bare Ru(0001) versus amorphous Si3N4 with 4.3 NH2 and 4.3 NH per nm², initial uptake of tetrakis(dimethylamido)titanium after the inhibitor aniline (100 Pa; a layer with a one-molecule gap in each cell wherever it stays), precursor at 10 Pa | transition-state theory on r2SCAN+rVV10 (no better than guessing on published processes) (remark: this method missed its lab check on sticking probabilities; first steps on ideal surfaces, not a film's selectivity; one patch of a glass that a learned potential made; the slab has a lower form; this approach missed its lab check on selectivity; uptake on Ru(0001) may be too high) | log10 of the uptake rate on Ru(0001) over that on Si3N4 (150 °C) 3.3 | log10 of the uptake rate on Ru(0001) over that on Si3N4 (250 °C) 4.2 | log10 of the uptake rate on Ru(0001) over that on Si3N4 (350 °C) 4.8